Computed values

Compound; Theory; Result
I-42m Cu2HgGeS4(001) on Fd-3m MgAl2O4(100); r2SCAN+rVV10; shortest distance across 1.83 Å
Pt2Si(101) [I4/mmm]/Gd2O3(110) [Ia-3] interface; r2SCAN+rVV10; "shortest distance across 1.67 Å; interface dipole 2.19 eV"